rev-vdW-DF2 gives subsurface interstitial N under the Si-terminated ZrSi2(021) surface (axes c < a < b, the most weakly bound atom of an adsorbed layer of 4.9 N atoms/nm² (3 per cell), with the others left on the surface, most stable site up to 2.58 Å deep) a height of N above the clean surface's top atoms of -1.19 Å, a distance from N to the nearest Si of 1.81 Å, a distance from N to the nearest Zr of 2.16 Å, a distance from N to the nearest other N of the layer of 4.11 Å and a Bader charge of N of -2.02 e.